gallium zinc oxide (amorphous, 5 Ga per 1 Zn), O atom (neighbours Ga at 1.85 Å (which has 4 O), Ga at 1.87 Å (4 O), Ga at 2.03 Å (4 O); 2.97 Å from the defect) at an O vacancy (charge +2; the missing O was bonded to 3 Ga and 1 Zn; nearest metals Ga at 1.9 Å, Zn at 2.4 Å, Ga at 2.4 Å, Ga at 2.5 Å and Ga at 3.2 Å), 1 eV broadening, energy scale calibrated to ZnO's measured peak / LAK with a full core hole on r2SCAN geometries (remark: such values missed their lab check; a learned potential made the glass) / peak energy of the O K-edge absorption (5th of 5 peaks): 545.3 eV